Q: What does LAK on r2SCAN geometries give for an O atom (bonded to 1 In, 1 Ga and 1 Zn; 2.85 Å from the defect) at an O vacancy holding one H (charge +1; as H on metal; the missing O was bonded to 1 In, 1 Ga and 2 Zn; nearest metals Ga at 1.9 Å, Zn at 2.4 Å, Zn at 2.5 Å, In at 2.8 Å and Ga at 3.3 Å) in InGaZnO₄ (amorphous, quench rate = 270 K/ps) (remark: such values missed their lab check; a learned potential made the glass)?
A: The C_Q(¹⁷O) is 4.70 MHz.